- bromellite (beryllium oxide), nitrogen-on-oxygen substitution (NO), uncharged defect with 1 unpaired spin, mean over directions: HSE06 (partly with r2SCAN force constants) + T-matrix and Boltzmann transport (remark: the same calculation in r2SCAN missed its lab check; leaves out scattering by the defect's spin or reorientation) threshold defect concentration (lowering the lattice thermal conductivity at 300 K by 10%) 1.2e+19 cm⁻³, threshold defect concentration (lowering the lattice thermal conductivity at 300 K by 50%) 1.5e+20 cm⁻³
- amorphous In-Ga oxide (In:Ga = 2:1), In atom (neighbours O at 2.07, 2.14, 2.15 and 2.22 Å; nearest metal Ga at 3.05 Å; 2.13 Å from the defect) with the most spin in its sphere at an O vacancy (charge +1; the missing O was bonded to 4 In; nearest metals In at 2.1 Å, In at 2.2 Å, In at 2.4 Å, In at 2.5 Å and Ga at 3.4 Å): LAK on r2SCAN geometries (remark: a learned potential made the glass; it may ionize in a larger cell; this form is never the stable one in HSE06) net s spin on the atom (in its PAW sphere) 0.052 electrons, net p spin on the atom (in its PAW sphere) 0.036 electrons, net d spin on the atom (in its PAW sphere) 0.006 electrons
- amorphous In-Ga oxide (In:Ga = 1:2), O atom (bonded to 1 In and 2 Ga; 3.55 Å from the defect) at an O vacancy holding two H (charge +2; as one H on metal and a hydroxyl; the missing O was bonded to 4 Ga; nearest metals Ga at 1.8 Å, Ga at 2.0 Å, Ga at 2.2 Å, Ga at 2.2 Å and Ga at 3.3 Å): HSE06 on r2SCAN geometries (remark: such values missed their lab check; a learned potential made the glass) quadrupole coupling C_Q of ¹⁷O 5.18 MHz
- a-SiO2 with an OH site density of 4.1 sites/nm², reaction O-H* + Hf(NO3)4 → O-Hf(NO3)3* + HNO3 at a full inhibitor layer of bis(dimethylamino)dimethylsilane (bound by SiMe2(NMe2)2 + H* → SiC4H12N* + C2H7N; 2.1 per nm²), less one molecule per cell,, 10 Pa gas pressure, 1.45 nm² cell: transition-state theory on r2SCAN+rVV10 (remark: not checked against measurements; one patch of a glass that a learned potential made; the reference layer relaxed to a lower form; the slab has a lower form; with estimated vibrations) log10 of the rate constant of desorption of the gaseous product in s⁻¹ (250 °C) 12.4, log10 of the reaction probability per collision (250 °C) -2.0